1. tetragonal HgCdTe2 (P-4m2): r²SCAN+rVV10 calculated band gap 0.30 eV
2. bixbyite In2O3: evGW0 calculated band gap 3.00 eV [expt.: band gap 2.8 eV (cubic)]